crystal  system  theory  remark  result
InSb (F-43m) with Ge replacing 1.56% of the Sb atoms (2.3×10²⁰ cm⁻³)  periodic dopants (q = 0), undoped r2SCAN+rVV10 cell  r²SCAN  not checked against measurements  spin–orbit coupling (SOC) contribution to the depth of EF below the valence band top for the pure host with rigid bands at the same hole density 0.124 eV
BP (F-43m) with C replacing 1.56% of the P atoms (6.7×10²⁰ cm⁻³)  periodically doped with neutral impurities, r2SCAN cell parameters from before doping  r²SCAN  not checked against measurements  spin–orbit coupling (SOC) contribution to the depth of EF below the valence band top for the pure host with rigid bands at the same hole density 0.013 eV
anatase TiO2 (I41/amd) with F on 3.12% of the O sites (1.8×10²¹ cm⁻³)  periodic array of neutral dopants, at the undoped r2SCAN lattice  r²SCAN  not checked against measurements  (EF − E_CBM)_SOC − (EF − E_CBM)_noSOC for the rigid-band pristine host with the same number of electrons 0.000 eV
2H-WS2 (P63/mmc) with Cl on 2.08% of the S sites (7.7×10²⁰ cm⁻³)  bulk layered crystal, periodic array of neutral dopants, at the undoped r2SCAN+rVV10 lattice, site symmetry 3m  r2SCAN on r2SCAN+rVV10 geometries  not checked against measurements; another form is close in energy, and other methods may prefer it  (EF − E_CBM)_SOC − (EF − E_CBM)_noSOC for the rigid-band pristine host with the same number of electrons -0.007 eV
ZnO:Y (P6_3mc, N_Y = 5.9×10²⁰ cm⁻³, substitutional on 1.39% of the Zn sublattice)  periodically doped with neutral impurities, r2SCAN cell parameters from before doping  r²SCAN  not checked against measurements  (EF − E_CBM)_SOC − (EF − E_CBM)_noSOC for the rigid-band pristine host with the same number of electrons 0.000 eV
InP (F-43m) with Zr on 3.12% of the In sites (6.1×10²⁰ cm⁻³)  periodic array of neutral dopants, at the undoped r2SCAN+rVV10 lattice, site symmetry -42m  r²SCAN  not checked against measurements; another form is close in energy, and other methods may prefer it; dopant states pin the Fermi level, so the carrier count is an estimate  (EF − E_CBM)_SOC − (EF − E_CBM)_noSOC for the rigid-band pristine host with the same number of electrons -0.002 eV
tin-doped α-Ga2O3, R-3c, with Sn substituting for 1.56% of the Ga atoms (6.5×10²⁰ /cm³)  periodically doped with neutral impurities, r2SCAN cell parameters from before doping  r²SCAN  not checked against measurements  (EF − E_CBM)_SOC − (EF − E_CBM)_noSOC for the rigid-band pristine host with the same number of electrons 0.000 eV